Computed values

MACE-MPA-0 (machine-learned potential) gives a neutral H interstitial in ScAlCO [P63mc] (32-atom cell, from the pure elements) a formation enthalpy of 0.8 eV. PBE gives a (11-20)-oriented surface of In3Al2As2Sb3 [R3m] (film thickness 4.4 Å) an E_vac − E_VBM of 5.1 eV. PBE predicts that a (11-20)-oriented surface of MoP [P-6m2] (film thickness 9.6 Å) has an E_vac − E_F of 4.7 eV. r2SCAN gives Au2AgSn [Fm-3m] an atomic volume of 19 Å^3/atom. PBE gives HfSnO4 [P21/m] an a of 6.059 angstrom, a lattice parameter b of 3.481 angstrom, a cell parameter along the c axis of 7.307 angstrom, a theoretical density of 8.345 g/cm^3, a mean nearest-neighbor separation of 2.052 angstrom and a lattice angle β of the conventional cell of 111.1 °. RPBE gives a neutral Si vacancy (next to 4 Ni, 2 Pt and 2 Si) in PtNiSi2 [Pmc21] (32-atom cell) a density of states within about 0.4 eV of the Fermi energy of 0.257 states/eV per atom. MS2 gives the (001) surface of WGe2 [I4/mmm] (16.6 Å film) an E_vac − E_F of 4.7 eV. PBEsol predicts that Cu3TaTe2Se2 [Cmm2] has a mixing energy relative to Cu3TaTe4 and Cu3TaSe4 in the P-43m structure of 1.277 meV per atom.